The reaction N-H* + Ta(NMe2)5 → N-Ta(NMe2)4* + HNMe2 (first ligand exchange) on β-Si$_3$N$_4$(0001) substrate with reactive-site densities of 6.0 NH$_2$/nm² and 6.0 NH/nm² (periodic surface cell, 1.50 nm²) was studied in ωB97M-V//r²SCAN+rVV10 (remark: r2SCAN+rVV10 missed its lab check on barriers; includes a rearrangement after desorption), where its overall barrier (largest rise from any state to a later one, desorption included) equals 1.59 eV.

B out-diffusion at the Ni/Si-terminated NiSi(111) surface (axes b < a < c, 1.3 B atoms/nm², from its most stable site up to 2.15 Å deep to that on the surface) was studied in rev-vdW-DF2 (remark: not checked against measurements), where its overall barrier (without zero-point energy) equals 0.02 eV, its zero-point correction to the barrier equals -0.01 eV and its rate prefactor (300 °C) equals 5.7e+12 s⁻¹.

inward diffusion of N at the ferromagnetic Co(0001) surface (N areal density 2.1 nm⁻², from the energetically preferred site in the top 2.15 Å to that 2.15–4.3 Å below the surface) was studied in BEEF-vdW on rescaled rev-vdW-DF2 geometries, where its overall barrier (without zero-point energy) equals 1.40 eV.

Within BEEF-vdW on rescaled rev-vdW-DF2 geometries, migration of the H atom deeper into Mo at its (110) surface (θ_H = 14.3 nm⁻² (8 atoms/cell), least-bound atom, IS: lowest subsurface minimum at depth ≤ 2.15 Å, FS: lowest minimum at depth 2.15–4.3 Å, rest of the adlayer still adsorbed) (remark: not checked against measurements) is found to have an overall barrier (without zero-point energy) of 0.44 eV.

The ligand transfer Cl* + Zn(C2H5)2 → C2H5* + ZnCl(C2H5), which hands C2H5 to a top Hf atom (originally bonded to 4 O and 3 Cl) on Cl-covered monoclinic HfO$_2$($\bar{1}$11), 9.2 Cl atoms/nm² (1.31 nm^2 surface supercell) was studied in HSE06-D3(BJ)//r²SCAN+rVV10 (remark: r2SCAN+rVV10 missed its lab check on barriers; a lower path may exist; includes the strain of a crowded layer; the product has a lower form; the products lie above the transition state; the saddle covers only part of the step), where its overall barrier (largest rise from any state to a later one, desorption included) equals 1.54 eV.

outward diffusion of O at the Rh(111) surface (1.8 O atoms/nm², from its most stable site up to 2.15 Å deep to that on the surface) was studied in BEEF-vdW on rescaled rev-vdW-DF2 geometries, where its overall barrier (without zero-point energy) equals 0.41 eV.

Within r²SCAN+rVV10, the reaction SiH4(g) + Cl* → H* + SiH3Cl(g) (exchange with a surface group; the two bonds swap partners) at a surface Ge atom next to Ge on Si(001)-(2×1):Cl (periodic surface cell, 2.36 nm²) (remark: not checked against measurements; a higher saddle may lie on the way; includes a rearrangement after desorption; other bonds change too; the saddle covers only a later part of the step) is found to have an overall barrier (largest rise from any state to a later one, desorption included) of 1.37 eV.

Within r²SCAN+rVV10 on rescaled rev-vdW-DF2 geometries, outward diffusion of H at the Al/Ir-terminated IrAl(110) surface (the most weakly bound atom of an adsorbed layer of 9.8 H atoms/nm² (5 per cell), with the others left on the surface, from its most stable site 2.15 to 4.3 Å deep to that up to 2.15 Å deep) (remark: not checked against measurements) is found to have an overall barrier (without zero-point energy) of 0.26 eV.